DFT results

HfGeO4 (I41/amd) by TASK → computed bandgap energy 6.12 eV
MgHg4SeTe4 (Imm2), at 4 GPa by DFT (LDA) → computed bandgap energy 0.00 eV